First-principles data

Ba5Mn6C2P6 (space group Pm, No. 6)
functional: r²SCAN
magnetization M: 0.00 Bohr magnetons per atom

Na3WO4Cl (space group P4/nmm, No. 129)
functional: r²SCAN
magnetization M: 0.00 Bohr magnetons per atom

LaTeI (space group Pmmn, No. 59)
functional: r2SCAN+D4
magnetization M: 0.00 Bohr magnetons per atom

Heusler ScNi2Sn (space group Fm-3m)
functional: GGA-PBE
magnetization M: 0.00 Bohr magnetons per atom

CoTa2O6 (cobalt tantalate) (space group C2/c, No. 15)
functional: r2SCAN+U
remark: the magnetic order is undecided
magnetization M: 0.33 Bohr magnetons per atom

Bi2O3 (bismuth oxide) (space group P4/nmm, No. 129)
functional: HSE06+D3
magnetization M: 0.00 Bohr magnetons per atom

orthorhombic perovskite scandium aluminate
functional: GGA-PBE
magnetization M: 0.00 Bohr magnetons per atom

LiAlSiO4 (space group P6222, No. 180)
functional: r²SCAN
magnetization M: 0.00 Bohr magnetons per atom

CsInSn2Br6 (space group Pmc21)
functional: r2SCAN+rVV10
magnetization M: 0.00 Bohr magnetons per atom

NaNi2GeAs (space group P4/nmm, No. 129)
functional: r2SCAN+rVV10
magnetization M: 0.00 Bohr magnetons per atom

CaBiO2Br (space group I4mm, No. 107)
functional: r²SCAN
magnetization M: 0.00 Bohr magnetons per atom

Y13Ni6 (space group Im-3)
functional: r²SCAN
magnetization M: 0.10 Bohr magnetons per atom

PbFCl-type gadolinium oxychloride
functional: r2SCAN+rVV10
magnetization M: 0.00 Bohr magnetons per atom

Pb2FeCl2F4 (space group I4/mmm, No. 139)
functional: r²SCAN
magnetization M: 0.00 Bohr magnetons per atom

LaBN2 (space group Cmce)
functional: GGA-PBE
magnetization M: 0.00 Bohr magnetons per atom

V2MoO8 (space group P21/m, No. 11)
functional: r2SCAN+rVV10
magnetization M: 0.00 Bohr magnetons per atom